Computed values

We ran BLYP on Mo2SnC [R3m, rhombohedral] (remark: doubtful: it includes the strain energy of another functional's geometry) and found that its E_form is 0.15 eV/atom. We ran r2SCAN on IrGe4 [P3121] (-4.5% biaxial strain in the (0001) plane, other dimensions held) and found that its theoretical E_gap is 0.00 eV.